Computed values

Task: estimate the PBEsol result for tetragonal NbWMo6 (P4/mmm).
Answer: lattice constant a 4.451 Å and lattice constant c 6.298 Å

Task: estimate the r²SCAN result for the point defect Lu_Y in tetragonal Y2CrAgC (P4/mmm) (1 in 12).
Answer: lattice constant a 5.009 Å, lattice constant c 3.888 Å, mean distance from the doped site to its 2 nearest neighbours 2.463 Å and change in volume per atom -0.588 %

Task: estimate the r²SCAN result for La2PdGe2 (C2/m).
Answer: lattice constant a 11.14 Å, lattice constant b 4.435 Å and lattice constant c 11.34 Å

Q: What does r²SCAN give for the point defect O_N in pyrite-type GeN2 (1 in 16)?
A: The lattice constant a is 4.696 Å, the mean distance from the doped site to its nearest neighbour is 1.954 Å and the change in volume per atom is 0.842 %.